Simulation summary

crystal & symmetry & method & result \\
\hline
Mo2Mn3Fe & P63/mmc & r²SCAN & avg. Bader vol. (Mo) 15.5 Å3; avg. Bader vol. (Mn) 11.4 Å3; avg. Bader vol. (Fe) 12.1 Å3 \\
BiTm & Fm-3m, cubic & r²SCAN+rVV10 & avg. Bader vol. (Tm) 17.5 Å3; avg. Bader vol. (Bi) 42.0 Å3 \\
CaGa$_2$Se$_4$ & Cccm, orthorhombic & r²SCAN+rVV10 & avg. Bader vol. (Ca) 14.8 Å3; avg. Bader vol. (Ga) 13.4 Å3; avg. Bader vol. (Se) 32.8 Å3 \\
FeN & F-43m, cubic & r²SCAN & avg. Bader vol. (Fe) 9.4 Å3; avg. Bader vol. (N) 12.5 Å3 \\
GeInNi$_2$ & P2$_1$/m, monoclinic & r²SCAN & avg. Bader vol. (Ni) 13.3 Å3; avg. Bader vol. (In) 18.8 Å3; avg. Bader vol. (Ge) 15.3 Å3 \\
YNi2Zn5 & Immm & r²SCAN & avg. Bader vol. (Y) 16.1 Å3; avg. Bader vol. (Ni) 15.6 Å3; avg. Bader vol. (Zn) 15.2 Å3 \\
LaMnNi$_2$ & R-3m, rhombohedral & r²SCAN & avg. Bader vol. (La) 23.1 Å3; avg. Bader vol. (Mn) 15.6 Å3; avg. Bader vol. (Ni) 17.6 Å3 \\
Cl$_3$GaNa & P2$_1$/m, monoclinic & r²SCAN+rVV10 & avg. Bader vol. (Na) 9.3 Å3; avg. Bader vol. (Ga) 14.7 Å3; avg. Bader vol. (Cl) 33.8 Å3 \\